- CdB2SiO6 (space group R-3): HSE06+BSE refractive index at λ = 589 nm from the Bethe–Salpeter equation 1.877
- Ag2MnSbS4 (space group I-42m): LDA (remark: doubtful: it includes the strain energy of another functional's geometry) formation energy from the elements -0.15 eV atom⁻¹
- Ca3Sn2PbTe6 (space group C2/m): r²SCAN (remark: without LO-TO splitting) highest optical phonon frequency at Γ 162 cm-1
- AuCuSc2Te4 (space group I-42m): r²SCAN ρ 5.642 g/cc, avg. NN distance rNN 2.670 Å, a-axis length 6.377 Å, c lattice constant 12.46 Å, average distance from the Sc site to its 4 nearest neighbors 2.801 Å
- La4Sb2S3 (space group P-3m1): rVV10 harmonic mean of the directional hole effective masses 0.461 m_e, C11 79.55 GPa, C12 31.08 GPa, C13 21.57 GPa, C33 37.06 GPa
- SrZn2Cl2F4 (space group Cm): r²SCAN ρ 3.920 g/cc, avg. NN distance rNN 2.112 Å, a-axis length 9.949 Å, b lattice parameter 4.587 Å, c lattice constant 7.328 Å, conventional unit cell angle β 112.3 deg
- ZrIr2Pd (space group P4/mmm): r2SCAN+rVV10 volume per atom 15.4 Å3/atom
- SiGeO4 (space group I-4), periodic 1/1 multilayer: GGA-PBEsol average lattice thermal conductivity at 300 K 12.10 W/(m·K), κL perpendicular to c at 300 K 13.56 W/(m·K), c-axis lattice thermal conductivity at 300 K 9.176 W/(m·K), directionally averaged lattice thermal conductivity at 300 K without isotope scattering 12.21 W/(m·K)
- Ba2Al3Sn (space group Pmm2), using the Ba2Ga3Sn cell parameters: GGA-PBEsol DOS within ~0.2 eV of EF 0.600 states/eV per atom, direction-averaged ωp 2.495 eV, direction-averaged ρλ 27.75 10⁻¹⁶ Ω m²
- BaCu2O2 (space group I41/amd), shear strain of +2.25% between the [001] and [100] directions: GGA-PBEsol calculated Eg 1.23 eV
- Zn2InN (space group P63/mmc): PET-MAD-S 1.6 (machine-learned potential) lowest zone-centre optic mode frequency (negative when imaginary) -43.44 cm-1
- TiHfW2N4 (space group Pmm2): optPBE-vdW DOS within ~0.2 eV of EF 0.298 states/eV per atom, near-EF spin polarization -15.98 %, largest atomic spin magnetic moment 0.162 μ_B